Computed values

formula & symmetry & case & theory & remark & result \\
\hline
GaSe-type In2SSe homobilayer with Se-terminated inner faces and S-terminated outer faces in AbbA BccB stacking, In pairs in the middle of each layer & - & sites lettered from the bottom, anions in capitals & r2SCAN+rVV10 & not checked against measurements & valence band maximum with respect to the top-side vacuum level, at 0.19 of the Γ→K distance -6.241 eV; proportion of the valence-band-edge state localised in layer 1 from the bottom 50 %; proportion of the valence-band-edge state localised in layer 2 from the bottom 50 %; conduction band edge at Γ with respect to the vacuum level above the slab -4.592 eV; projected weight of the lowest-energy conduction band state on layer 1 from the bottom 49 %; projected weight of the lowest-energy conduction band state on layer 2 from the bottom 51 % \\
monoclinic HfO2 & P21/c & Al on Hf's site next to Nb on Hf's site, charge 0, atom: O with 1 Al at 2.02 Å, 1 Nb at 2.05 Å and 1 Hf at 2.13 Å, 2.0 Å from the defect & r2SCAN ΔSCF & such values missed their lab check & O 1s binding energy shift with respect to the corresponding site in the pristine bulk -0.03 eV; O 1s BE shift referenced to the mean over O sites in the pristine host -0.27 eV; initial-state contribution to the O 1s core-level shift relative to the same site in the perfect crystal 0.20 eV; final-state contribution to the O 1s core-level shift relative to the same site in the perfect crystal -0.23 eV \\